Calculated properties

r²SCAN run on Ba2Pd3PtTl2In2 (Pm) finished: formation energy per atom = -0.6 eV/atom